Computed values

Q: What does PET-OMat-S (machine-learned potential) give for LaNiGa2 in Cmmm (+3.6% uniaxial strain along [010])?
A: The volume is 20.3 Å³/atom.

Task: estimate the DFT-r2SCAN result for rhombohedral ordered Ga0.5Al0.5As0.5Sb0.5 in No. 160.
Answer: volume 26.1 Å³/atom